First-principles data

When Al on B's site next to Be on B's site in h-BN [P63/mmc] (at the measured lattice, charge +1, spin 1, about C1 symmetry, nucleus: B with 3 N at 1.42 to 1.44 Å, 1.42 Å from the atom with the most spin) is calculated with HSE06 (remark: in a test radical the isotropic part was over 25% off the all-electron value), the smallest-magnitude ¹¹B A-tensor principal component is -7.77 MHz, the intermediate-magnitude principal value of A(¹¹B) is -12.9 MHz, the ¹¹B principal hyperfine component A_zz (largest in magnitude) is -14.4 MHz and the core contribution to A_iso(¹¹B) is 0.97 MHz.